{"compound": "gas-phase dissociation GaH2(NHtBu) → GaH2 + NHtBu", "method": "CCSD(T)//ωB97X-D3(BJ)", "remark": "not checked against measurements", "bond dissociation energy at 0 K [eV]": 3.84}
{"compound": "dissociation of gaseous As(SH) into As and SH", "method": "PBE0-D3(BJ)//ωB97X-D3(BJ)", "remark": "not checked against measurements", "bond dissociation energy at 0 K [eV]": 2.59}
{"compound": "gas-phase dissociation GaH2(NHMe) → GaH(NHMe) + H", "method": "CCSD(T)//ωB97X-D3(BJ)", "remark": "not checked against measurements", "bond dissociation energy at 0 K [eV]": 3.51}
{"compound": "gas-phase dissociation GaHMe2 → GaMe2 + H", "method": "PBE0-D3(BJ)//ωB97X-D3(BJ)", "remark": "not checked against measurements", "bond dissociation energy at 0 K [eV]": 3.28}
{"compound": "NiCl(AsH3) + Cl channel of gas-phase NiCl2(AsH3) dissociation", "method": "PBE0-D3(BJ)//ωB97X-D3(BJ)", "remark": "not checked against measurements", "bond dissociation energy at 0 K [eV]": 3.08}
{"compound": "gas-phase dissociation ZrCl3(NHMe) → ZrCl3 + NHMe", "method": "PBE0-D3(BJ)//ωB97X-D3(BJ)", "remark": "not checked against measurements", "bond dissociation energy at 0 K [eV]": 3.94}
{"compound": "HfS + S channel of gas-phase HfS2 dissociation", "method": "CCSD(T)//ωB97X-D3(BJ)", "remark": "not checked against measurements", "bond dissociation energy at 0 K [eV]": 4.41}
{"compound": "gas-phase dissociation MoCl(NCMe) → Mo(NCMe) + Cl", "system": "NCMe: acetonitrile", "method": "CCSD(T)//ωB97X-D3(BJ)", "remark": "not checked against measurements; a ground state's spin is unsure", "bond dissociation energy at 0 K [eV]": 4.53}
{"compound": "gas-phase dissociation AcOnBu → CH3CH2CH2CHOC(O)CH3 + H", "system": "parent molecule: butyl acetate", "method": "ωB97M-V//ωB97X-D3(BJ)", "remark": "not checked against measurements", "bond dissociation energy at 0 K [eV]": 4.13}
{"compound": "gas-phase dissociation AlMe2(OSiH3) → AlMe2 + SiH3O", "method": "B2GP-PLYP-D3(BJ)//ωB97X-D3(BJ)", "remark": "not checked against measurements", "bond dissociation energy at 0 K [eV]": 5.96}
{"compound": "gas-phase dissociation Ge(CH2Ph)Cl3 → Ge(CH2Ph)Cl2 + Cl", "method": "ωB97M-V//ωB97X-D3(BJ)", "remark": "not checked against measurements", "bond dissociation energy at 0 K [eV]": 3.97}
{"compound": "gas-phase dissociation Ru(allyl)Br(CO)2 → RuBr(CO)2 + allyl", "method": "PBE0-D3(BJ)//ωB97X-D3(BJ)", "remark": "not checked against measurements", "bond dissociation energy at 0 K [eV]": 2.23}